Simulation summary

| Formula | Symmetry | System | Theory | Result |
|---|---|---|---|---|
| LiTbP4O12 | C2/c | - | r²SCAN | formation energy from the elements -2.67 eV/atom |
| rhombohedral Br6 Ca2 Sn1 | R3̄m | - | r2SCAN+rVV10 | volume per atom 32.7 Å³/atom |
| tetragonal SrTiO₃ | I4/mcm | - | an optimally tuned hybrid (PBE-based, with a spin-orbit correction) | calculated smallest vertical gap minus fundamental gap at the optimally tuned hybrid level 0.00 eV |
| ScPt2 | I41/amd | (114) surface | r²SCAN | surface energy per unit area 1.87 J/m2 |
| rhombohedral B2 Cr1 Ga1 O6 | R3̄ | - | HSE06 | calculated minimum direct band gap 5.13 eV; ρ 4.62 g/cm3; decomposition energy (negative if stable) 0 meV per atom |
| srebrodolskite (Ca₂Fe₂O₅) | - | - | r2SCAN+U | formation energy E_f of the most favorable swap defect between two different elements 2.31 eV |
| WSi2N4 | R3m | - | r2SCAN+rVV10 | volume per atom 10.2 Å³/atom |
| Zr3Bi2P2 | R-3m | - | r2SCAN+D4 | magnetic moment 0.00 Bohr magnetons per atom |
| monoclinic K2 S3 Sb1 Se2 V1(011) slab | P2₁/m | - | the study of adsorption in HSE06+D4 (starting from r2SCAN+rVV10's structures) | energy change on hydrogen adsorption using the HSE06 hybrid functional with Grimme's D4 dispersion -0.22 eV |
| cubic O8 Si3 Zn2 | P4₃32 | - | r²SCAN | volume per atom 9.5 Å³/atom |
| HfPt5Si | P4/mmm | - | r²SCAN | volume per atom 15.9 Å³/atom |
| orthorhombic Cr1 N4 V1 Zr2 | Imma | - | r²SCAN | ρ 6.68 g/cm3; decomposition energy (negative if stable) 104 meV per atom; cohesive energy Ec 6.26 eV/atom; density of states at the Fermi level 0.20 per eV per atom |
| YAgS2 | R-3m | (0001) surface | r²SCAN | ionization potential 5.32 eV |
| hexagonal Na1 Ni2 Te3 | P6₃/mmc | - | r²SCAN | volume per atom 22.5 Å³/atom |
| hexagonal C4 Hf1 Sb1 Sc1 Zr3 | P6₃mc | compare: mixture | BEEF-vdW against the same mixture relaxed again | ΔE vs. competing-phase mixture (BEEF-vdW) 45 meV per atom |
| orthorhombic Cu1 In4 Ni23 Ta2 Te4 | Amm2 | - | r²SCAN | formation energy from the elements -0.17 eV/atom |
| monoclinic Cd2 F5 H4 N1 | P2₁/m | - | r2SCAN+rVV10 | ρ 4.67 g/cm3; cohesive energy Ec 3.49 eV/atom |
| orthorhombic Gd1 Hf1 K1 O4 | Cmcm | - | r²SCAN | shear modulus 66 GPa; Young's modulus (Y) 173 GPa |
| hexagonal As3 Sc1 Zn3(101̄0) slab | P6₃mc | - | r²SCAN | surface energy per unit area 0.49 J/m2 |
| monoclinic H2 O1 Zn1 | P2₁ | - | QSGW with the vertex | QP energy gap at the vertex-corrected QSGW level 6.86 eV; smallest direct gap in vertex-corrected quasiparticle self-consistent GW 6.86 eV |
| orthorhombic Al1 Mo1 Sc1 | Pnma | - | r²SCAN | magnetic moment 0.00 Bohr magnetons per atom |
| tetragonal Bi2 O8 S1 Si1 | I4̄ | - | r2SCAN+rVV10 | ρ 7.11 g/cm3; decomposition energy (negative if stable) 99 meV per atom; cohesive energy Ec 4.81 eV/atom |
| orthorhombic Ag1 Cs1 Po3 Th1 | Cmmm | - | HSE06 | calculated minimum direct band gap 1.48 eV; bandgap calculated with spin–orbit coupling (SOC) 0.89 eV |
| monoclinic Cs4 Cu2 Ga2 Mg2 S3 Se5 | C2 | - | HSEsol | formation energy from the elements -1.10 eV/atom |
| tetragonal Pd6 Rh2 Te1 Zn6 | P4mm | - | r²SCAN | magnetic moment 0.00 Bohr magnetons per atom |
| hexagonal Sb1 Zr2 | P6₃/mmc | - | r²SCAN | volume per atom 22.0 Å³/atom |
| tetragonal Mn1 N1 Sc1 | P4/mmm | - | r²SCAN | volume per atom 12.5 Å³/atom |
| rhombohedral Au3 C2 Ta1 Ti2(0001) slab | R3̄m | slab: large | BEEF-vdW, on RPBE's structures | ΔE_ads of H* (DFT, BEEF-vdW) 0.29 eV; adsorption energy ΔE_ads of OH calculated with the BEEF-vdW functional 0.61 eV; BEEF-vdW adsorption energy of H relative to that of OH -0.32 eV |
| monoclinic Ba1 N6 Zr4 | P2/c | - | r²SCAN | volume per atom 15.6 Å³/atom |
| Pt3Ga2Si4 | C2/m | - | r²SCAN | bulk modulus 160 GPa |
| trigonal Cu3 I1 Sn4 | P3̄m1 | - | r2SCAN+rVV10 | formation energy from the elements 0.07 eV/atom |
| cubic C1 O1 Zr2 | Fd3̄m | - | r²SCAN | ρ 6.90 g/cm3; decomposition energy (negative if stable) 24 meV per atom; cohesive energy Ec 7.43 eV/atom; density of states at the Fermi level 0.23 per eV per atom |